Simulation summary

At the PBEsol level, Mg2ZnBe3As3H3 in R3, no. 146 shows a mean density of states in a window of roughly ±0.4 eV centred on EF of 0.123 states/eV per atom and an ω_max(Γ) of the simulation cell of 1553 1/cm.
At the r2SCAN level, HfSSe in P3m1, no. 156 (on the lattice of MoSSe) shows a mean density of states in a window of roughly ±0.4 eV centred on EF of 0.374 states/eV per atom.
According to PBEsol, VNb5N6 in P-62m, no. 189 has a mean density of states in a window of roughly ±0.4 eV centred on EF of 0.254 states/eV per atom, a G_VRH of 210.8 GPa, a Hill Young's modulus EH of 524.1 GPa, an elastic stiffness coefficient c11 of 614.9 GPa, an elastic stiffness coefficient c12 of 217.4 GPa and an elastic stiffness coefficient c13 of 179.8 GPa.
At the optB86b-vdW level, Ti6Hf2NbIn3 in Cmmm, no. 65 shows a mean density of states in a window of roughly ±0.4 eV centred on EF of 1.284 states/eV per atom.
According to mTASK, Nb10SnPb in C2/m, no. 12 has a mean density of states in a window of roughly ±0.4 eV centred on EF of 0.707 states/eV per atom.
According to HSE06, Pt6SnPb5 in R32, no. 155 (-2.25% biaxial strain in the (0001) plane) has a mean density of states in a window of roughly ±0.4 eV centred on EF of 0.363 states/eV per atom, a strain energy of 15.48 meV per atom and an average in-plane stress (tensile positive) of -5.272 GPa.
According to PBEsol, TaNbCo4Al6 in I4/mmm, no. 139 (-0.5% biaxial strain in the (100) plane) has a mean density of states in a window of roughly ±0.4 eV centred on EF of 0.519 states/eV per atom, a strain energy of 0.638 meV per atom and an average in-plane stress (tensile positive) of -1.580 GPa.
At the HSE06 level, CoNi3Si8 in Pm-3m shows a mean density of states in a window of roughly ±0.4 eV centred on EF of 0.106 states/eV per atom.